| crystal | space group | case | method | remark | result |
|---|---|---|---|---|---|
| spinel MgGa2O4 | Fd-3m | - | WC | doubtful: it includes the strain energy of another functional's geometry | formation energy -2.2 eV/atom |
| Mn2SeTe | R3m | - | MACE-MPA-0 (machine-learned potential) | not the ground state | formation energy -0.3 eV/atom |
| monoclinic MoO<sub>6</sub>W | No. 4 | uniaxial strain ∥ [010]: -0.75% | PBEsol | doubtful | m<sub>h</sub>* (harmonic average over directions) 1.663 m0 |
| 2H-silver cobalt oxide | - | (0001) plane strained biaxially by +1.5% | PBEsol | - | out-of-plane strain normal to (0001) -0.930 % |
| cubic Ge<sub>4</sub>Ni<sub>4</sub>Sm<sub>3</sub> | No. 217 | - | PBE | 4f levels left out | calculated gap between occupied and unoccupied bands at the sampled k-points (may overestimate the band gap, reported as 0 below 0.1 eV) 0.00 eV |
| monoclinic Al<sub>5</sub>As<sub>6</sub>Ga | No. 8 | uniaxial strain ∥ [100]: +2%, transverse dimensions constant | PET-OMAD-S (machine-learned potential) | - | E(ε) − E(0) 3.393 meV/atom; uniaxial stress (tension positive) 2.348 GPa |
| cubic F<sub>6</sub>Fe<sub>2</sub>Mg<sub>2</sub>O | No. 227 | - | r²SCAN | - | maximum site-projected spin moment 3.710 μB |
| Bi3SbS3Te3 | R3m | +2% uniaxial strain along [1-100], other dimensions held | PBE+D3(BJ) | doubtful: the k-points may have missed a band edge, or a crossing of bands | m<sub>h</sub>* (harmonic average over directions) 0.424 m0 |